Simulation summary

Formula & Space group & Case & Method & Result \\
\hline
monoclinic HfO$_{2}$ & - & (Ta$_{\mathrm{Hf}}$–Lu$_{\mathrm{Hf}}$) defect complex, spin-1/2 center with charge -1 and roughly C1 symmetry & DD-PBE0 on HSE06 geometries & net spin on all the Hf atoms 0.07 electrons; net spin on all the Lu atoms 0.00 electrons; net spin on all the O atoms 0.25 electrons; net spin on all the Ta atoms 0.67 electrons \\
HfSiO4 & I41/amd & P on Si's site next to Ti on Hf's site, charge 0, spin 1/2, about C2v symmetry & DD-PBE0 on HSE06 geometries & net spin on all the Hf atoms 0.01 electrons; net spin on all the O atoms 0.07 electrons; net spin on all the P atoms 0.00 electrons; net spin on all the Si atoms 0.00 electrons; net spin on all the Ti atoms 0.92 electrons \\
ordered Hf$_{0.5}$Zr$_{0.5}$O$_{2}$ & Pc & Rh$_{\mathrm{Hf}}$ defect, polar orthorhombic phase, Hf and Zr on alternating (001) planes, +1 charge state, spin S = 1, ≈C1 symmetry & HSE06 hybrid DFT & net spin on all the Hf atoms 0.00 electrons; net spin on all the O atoms 0.90 electrons; net spin on all the Rh atoms 1.09 electrons; net spin on all the Zr atoms 0.01 electrons \\